Computed values

With DFT-r2SCAN, we obtain for intermetallic SrCaZnGa in Amm2, #38 a spectral width of the indefinite-permittivity range of 0.00 eV and an average interband ε₂ between 800 and 2500 nm of 30.
With DFT-r2SCAN, we obtain for LaAgIn6 in P4/mmm a spectral width of the indefinite-permittivity range of 0.00 eV and an average interband ε₂ between 800 and 2500 nm of 43.
Calculations on La2RuPdN in P4/mmm with DFT-r2SCAN yield a spectral width of the indefinite-permittivity range of 0.00 eV and an average interband ε₂ between 800 and 2500 nm of 25.
Calculations on intermetallic InSn in Cmmm, #65 with DFT-r2SCAN yield a spectral width of the indefinite-permittivity range of 0.00 eV and an average interband ε₂ between 800 and 2500 nm of 37.
With r²SCAN+rVV10, we obtain for La$_4$PNSe$_2$ in P2/m, #10 a spectral width of the indefinite-permittivity range of 0.00 eV and an average interband ε₂ between 800 and 2500 nm of 11.
Calculations on Mo$_2$GeC in P6$_3$/mmc, #194 with DFT-r2SCAN yield a spectral width of the indefinite-permittivity range of 0.00 eV and an average interband ε₂ between 800 and 2500 nm of 37.
Calculations on intermetallic Mg$_2$Zr$_3$Au$_3$ in P6$_3$/mcm, #193 with DFT-r2SCAN yield a spectral width of the indefinite-permittivity range of 0.00 eV and an average interband ε₂ between 800 and 2500 nm of 41.
With DFT-r2SCAN, we obtain for intermetallic CaPd$_2$InGa in P4/nmm, #129 a spectral width of the indefinite-permittivity range of 0.00 eV and an average interband ε₂ between 800 and 2500 nm of 38.
With r²SCAN+rVV10, we obtain for the mercury cadmium indium bromide HgCd$_2$In$_2$Br$_6$ in P2/m, #10 a spectral width of the indefinite-permittivity range of 1.13 eV and an average interband ε₂ between 800 and 2500 nm of 6.6.
Calculations on MgNi2RhC in P4/mmm with DFT-r2SCAN yield a spectral width of the indefinite-permittivity range of 0.00 eV and an average interband ε₂ between 800 and 2500 nm of 31.
Calculations on the calcium nickel indium silicide Ca$_2$Ni$_4$InSi$_3$ in P$\bar{4}$m2, #115 with DFT-r2SCAN yield a spectral width of the indefinite-permittivity range of 0.00 eV and an average interband ε₂ between 800 and 2500 nm of 36.
Calculations on intermetallic Hf$_2$ZrPd in P4/mmm, #123 with DFT-r2SCAN yield a spectral width of the indefinite-permittivity range of 0.00 eV and an average interband ε₂ between 800 and 2500 nm of 47.
Calculations on SrNiSn3 in Pmn21 with DFT-r2SCAN yield a spectral width of the indefinite-permittivity range of 0.00 eV and an average interband ε₂ between 800 and 2500 nm of 43.
With DFT-r2SCAN, we obtain for La4ScAg5 in P4/mmm a spectral width of the indefinite-permittivity range of 0.00 eV and an average interband ε₂ between 800 and 2500 nm of 28.
With DFT-r2SCAN, we obtain for intermetallic Sc$_2$Zr$_3$Rh$_2$ in C2/m, #12 a spectral width of the indefinite-permittivity range of 0.00 eV and an average interband ε₂ between 800 and 2500 nm of 45.
With DFT-r2SCAN, we obtain for PdAu2Sn6 in C2/m a spectral width of the indefinite-permittivity range of 0.00 eV and an average interband ε₂ between 800 and 2500 nm of 51.
Calculations on La2ScPd9 in P4/mmm with DFT-r2SCAN yield a spectral width of the indefinite-permittivity range of 0.00 eV and an average interband ε₂ between 800 and 2500 nm of 3.8.
With DFT-r2SCAN, we obtain for intermetallic BaCu$_4$Ga$_4$ in I4/m, #87 a spectral width of the indefinite-permittivity range of 0.00 eV and an average interband ε₂ between 800 and 2500 nm of 45.
With DFT-r2SCAN, we obtain for intermetallic YAuZn$_2$ in Cmcm, #63 a spectral width of the indefinite-permittivity range of 0.00 eV and an average interband ε₂ between 800 and 2500 nm of 33.
With DFT-r2SCAN, we obtain for TaZr$_3$C$_2$N$_2$ in R$\bar{3}$m, #166 a spectral width of the indefinite-permittivity range of 0.00 eV and an average interband ε₂ between 800 and 2500 nm of 19.
With DFT-r2SCAN, we obtain for ordered ZnGa$_{0.5}$Al$_{0.5}$ in P4/mmm, #123 a spectral width of the indefinite-permittivity range of 0.00 eV and an average interband ε₂ between 800 and 2500 nm of 32.
Calculations on intermetallic Ca$_2$Pd$_3$Ga$_4$ in Fmmm, #69 with DFT-r2SCAN yield a spectral width of the indefinite-permittivity range of 0.00 eV and an average interband ε₂ between 800 and 2500 nm of 50.
Calculations on MgHf4S8 in C2/m with DFT-r2SCAN yield a spectral width of the indefinite-permittivity range of 1.10 eV and an average interband ε₂ between 800 and 2500 nm of 0.52.
With DFT-r2SCAN, we obtain for intermetallic LuPtAl in Pnma, #62 a spectral width of the indefinite-permittivity range of 0.00 eV and an average interband ε₂ between 800 and 2500 nm of 37.